Computed values

Calculations on one C atom filling a single Co vacancy 3.8 Å beneath the Co/Si-terminated (110) facet of CoSi2 with r2SCAN+rVV10 on rescaled rev-vdW-DF2 geometries (remark: the same calculation in rev-vdW-DF2 missed its lab check on pure metals) yield an E_f(C_Co) referenced to CH4(g) − 2 H2(g) and to FM bulk Co of 4.27 eV.